orthorhombic CGaNb3 (space group #63) by r2SCAN → 589 nm reflectivity 53.35 %, index of refraction at 589 nm 3.525, index of refraction at 193 nm 2.070, Im(ñ) at 193 nm 2.248
monoclinic Ge2Sn (space group #8), Sb(Ge) defect (site 6 of 8), 1 out of 24 by r2SCAN → cell parameter a 15.77 angstrom, lattice constant b 4.263 angstrom, c 10.08 angstrom, average bond length at the dopant site (4 nearest neighbors) 2.699 angstrom, atomic volume change ΔΩ/Ω_0 1.676 %
trigonal CoFe5Mn2 (space group #156) by MACE-MPA-0 (machine-learned potential) → formation energy from the elements 0.06 eV atom⁻¹
monoclinic CaCl4Mn (space group #10) by HSE06 → computed electronic band gap 5.00 eV
trigonal ordered Si1.5Sn0.5C (space group #156), P(C) defect (site 2 of 4), 1 out of 12 by r2SCAN → cell parameter a 3.536 angstrom, c 17.51 angstrom, average bond length at the dopant site (4 nearest neighbors) 2.462 angstrom, atomic volume change ΔΩ/Ω_0 3.505 %
Cd3Zn2S5, (100) film, about 8 Å thick ({110} on the underlying cubic axes), with Se for the outermost S by PBEsol → electron affinity χ 4.02 eV
tetragonal ordered ZnSn0.5Si0.5P2 (space group #82), Pb(Si) defect, 1 out of 5 by r²SCAN-L (remark: doubtful: it includes the strain energy of another functional's geometry) → substitution energy 1.36 eV
(010)-oriented orthorhombic Au3La3Y2 surface (space group #71), d_slab = 8.0 Å by HSE06 (remark: doubtful: it includes the strain energy of another functional's geometry) → surface energy γ 0.82 J m-2
Zr2TiVS8 (space group P2/m), Cl substituting for S (site 4 of 4), 1 in 16 by SOGGA → N(E) within ~0.4 eV of E_F 0.316 states/eV per atom, electron spin polarization in an energy window around E_F 72.94 %, net μ_spin per cell 3.003 μB, largest local magnetic moment (spin contribution) 1.564 μB
Sc3InN4 (space group Pmmn), Ti substituting for Sc (site 2 of 3), 1 in 12 by r2SCAN → substitution energy 0.97 eV
Ta8Zn, (110)-oriented film, around 14 angstroms thick, outermost tantalum swapped out for titanium by PBEsol+DMFT → computed electronic band gap 0.00 eV
triclinic CaGe2O5 (space group #2) by evGW0@r²SCAN → strong-absorption onset (α = 10 μm⁻¹) 6.447 eV, 589 nm reflectivity 8.669 %, index of refraction at 589 nm 1.835, Im(ñ) at 589 nm 0.000, index of refraction at 193 nm 2.185, Im(ñ) at 193 nm 0.144
tetragonal AlFeLa2O6 (space group #87) by r²SCAN+rVV10 (remark: not the ground state) → computed max. energy gap near E_F 1.503 eV, computed highest occupied to lowest unoccupied eigenvalue gap 1.503 eV
orthorhombic B2FeLaPt (space group #22) by r2SCAN → modulus of rigidity (Hill average) 82.88 GPa, aggregate Young's modulus Y (VRH) 206.8 GPa, Voigt-Reuss-Hill Poisson ratio ν_VRH 0.248, v_L (polycrystal) 5.157 km s⁻¹, speed of sound (shear waves, polycrystal) 2.987 km s⁻¹, Debye temperature derived from elastic moduli 402.8 K
SrPb2F6 (space group Immm), (110) surface, 10.1 Å film by r²SCAN+rVV10 → surface energy γ 0.43 J m-2
SrAgCuGe2 (space group I-4m2) by OFR2 (remark: doubtful: it includes the strain energy of another functional's geometry) → formation energy from the elements -0.35 eV atom⁻¹
Ag2Al2STe3 (space group C2), Br substituting for S, 1 in 4 by rev-vdW-DF2 (remark: doubtful: it includes the strain energy of another functional's geometry) → substitution energy 1.58 eV
Zn2In2O5 (space group R3m), (11-20) surface, 6.9 Å film by HSE06 → computed lowest direct band-gap energy E_dir 2.433 eV
(100)-oriented orthorhombic Al4MoRu surface (space group #65), d_slab = 4.5 Å by LDA → work function Φ 4.62 eV
tetragonal NiO6Ta2 (space group #136), Mn(Ta) defect, 1 out of 8 by r2SCAN (remark: doubtful: the moment doesn't fit the electron count, so bands are partly filled on this k-mesh) → net μ_spin per cell 10.8 μB, largest local magnetic moment (spin contribution) 2.675 μB
orthorhombic Ga2N4ScY (space group #25) by rSCAN → computed electronic band gap 1.61 eV
tetragonal CuRuTa (space group #107), Mn(Ru) defect, 1 out of 9 by r2SCAN → substitution energy 1.17 eV
SrTeO4 (space group P2/c) by LDA → CBM effective mass 0.49 mₑ
rhombohedral ordered Cd0.5Zn0.5Se0.75Te0.25 (space group #160) by PBEsol → hole effective mass m_h* harmonically averaged over directions 0.167 mₑ, modulus of rigidity (Hill average) 19.56 GPa, aggregate Young's modulus Y (VRH) 52.33 GPa, second-order elastic constant C11 83.71 GPa, second-order elastic constant C12 39.35 GPa
Cu4Ge2Mn3, (10-10)-oriented film, thickness ≈ 12 Å, indices referred to the ordered cell, Pd substituted for the outermost Cu by r2SCAN → work function Φ 4.47 eV
tetragonal MgPd9Ti2 (space group #123), neutral V(Ti) defect, 48-atom supercell by r²SCAN+SOC → N(E) within ~0.4 eV of E_F 0.717 states/eV per atom
ordered MoS0.5SeTe0.5, Cl(S) defect in a sheet, 1 out of 6 by PBEsol (remark: doubtful: the cell isn't fully relaxed) → substitution energy 1.29 eV
monoclinic IrLi2Na2O4 (space group #12) by MACE-MPA-0 (machine-learned potential) (remark: without LO-TO splitting) → top zone-centre optical mode 556 1/cm
orthorhombic Ag6Au2Sb (space group #71) by r²SCAN+rVV10 → formation energy from the elements 0.01 eV atom⁻¹
tetragonal ordered LiCl0.5Br0.5 (space group #115) by PBEsol+D3(BJ) → computed max. energy gap near E_F 5.178 eV, computed highest occupied to lowest unoccupied eigenvalue gap 5.178 eV
MgCu5 (space group C2/m), (100) surface, 11.6 Å film by PET-OMAD-S (machine-learned potential) → surface energy γ 1.85 J m-2
monoclinic Ba2FeSe (space group #11) by PBEsol → N(E) within ~0.4 eV of E_F 0.879 states/eV per atom, electron spin polarization in an energy window around E_F -54.83 %, largest local magnetic moment (spin contribution) 2.433 μB